First-principles data

In experiments on unstrained SiC (15R, R3m), the electron mass is 1 m_e.
Task: estimate the mBJ result for 15R-SiC in R3m (-1.6% uniaxial strain along [1-100]).
Answer: electron effective mass m* 0.39 m₀